Calculated properties

formula	system	functional	remark	ΔG‡ at 25 °C (maximum rise in G from the reactants or any prior minimum) [kJ mol⁻¹]
reaction of Si(OH)<sub>2</sub>F–OSi(OH)<sub>3</sub> (model compound for SiO<sub>2</sub>) with H<sub>3</sub>PO<sub>4</sub> and the H<sub>3</sub>O⁺ ion that cleaves the Si–O linkage in water	microsolvated by 3 additional H2O, c(preassociated etchant) = 1 mol/L, competing associative path, not the lowest path found	LC-ωPBE-D3(BJ)/SMD//B3LYP-D4	this method missed its lab check	61.0